Calculated properties

Crystal	System	Theory	Remark	Segregation energy E_seg relative to the slab centre (negative = favourable) [eV per Al]
slab model of the monoclinic ZrO2 (001) surface (P21/c, free-standing, 6 cation layers)	2×1 surface cell, unpassivated surfaces, 1 Al_Zr and 1 F_O co-doping per 54 Å² supercell, dopants in the next-to-outermost cation layer	r2SCAN on r2SCAN+rVV10 geometries	the same calculation in r2SCAN+rVV10 missed its lab check	-0.609
substrate-free HfO2 film with a thickness of 6 cation layers, cut parallel to the (010) plane of the polar Pca21 crystal	polar axis c, 2×1 cell, bare, doped with 1 Al for Hf and 1 interstitial H per 53 Å² cell, dopants in the second cation layer at the face with the higher vacuum level before doping	r2SCAN+rVV10	this method missed its lab check	-0.871